1. Li2MgIn in Fm-3m, (110) surface, 9.4 Å film: HSE06 (remark: doubtful: it includes the strain energy of another functional's geometry) E_surf 0.7 J/m2
2. MoPd2 intermetallic in R-3m, (0001) face, 6.7-Å-thick slab: HSE06 (remark: doubtful: it includes the strain energy of another functional's geometry) E_surf 1.0 J/m2
3. radium strontium platinum oxide Ra2SrPtO6 in Fm-3m, (110) face, 6.1-Å-thick slab: r2SCAN E_surf 1.0 J/m2
4. ClHfS2Tl in P21/m, (010) face, 12.8-Å-thick slab: LDA (remark: doubtful: it includes the strain energy of another functional's geometry) E_surf 0.6 J/m2
5. MgSc3Zn intermetallic in Cmcm, (110) face, 9.1-Å-thick slab: PBEsol E_surf 1.3 J/m2
6. RuRh2Co intermetallic in R-3m, (11-20) face, 7.9-Å-thick slab: PBEsol E_surf 2.9 J/m2
7. BaAg2SiS2Te2 in C2, (100) surface, 7.1 Å film: r2SCAN E_surf 0.2 J/m2
8. Mg5Zn4Al4 in I4/m, (101) surface, 11.3 Å film: LDA (remark: doubtful: it includes the strain energy of another functional's geometry) E_surf 1.0 J/m2
9. barium gallium silicide BaGa2Si2 in Cmcm, (100) face, 6.4-Å-thick slab: r2SCAN E_surf 0.8 J/m2
10. Ru3Ir intermetallic in Imm2, (100) face, 8.1-Å-thick slab: r2SCAN E_surf 3.6 J/m2
11. tin monosulfide in I4/m, (100) face, 16.6-Å-thick slab: WC (remark: doubtful: it includes the strain energy of another functional's geometry) E_surf 0.1 J/m2
12. tetragonal scheelite bismuth vanadate in I41/a, (101) face, 9.3-Å-thick slab: r2SCAN+D3(BJ)-ATM E_surf 0.5 J/m2
13. Pb5SSe2Te2 in C2/m, (010) face, 6.6-Å-thick slab: HSEsol (remark: doubtful: it includes the strain energy of another functional's geometry) E_surf 0.5 J/m2
14. CaHgSn intermetallic in P63mc, (10-10) face, 12.5-Å-thick slab: r2SCAN E_surf 1.0 J/m2
15. InGaBi2 intermetallic in C2/m, (110) face, 12.8-Å-thick slab: HSE06 (remark: doubtful: it includes the strain energy of another functional's geometry) E_surf 0.4 J/m2
16. lanthanum platinum aluminum silicide La2PtAl6Si4 in R-3m, (10-11) face, 10.8-Å-thick slab: HSE06 (remark: doubtful: it includes the strain energy of another functional's geometry) E_surf 1.2 J/m2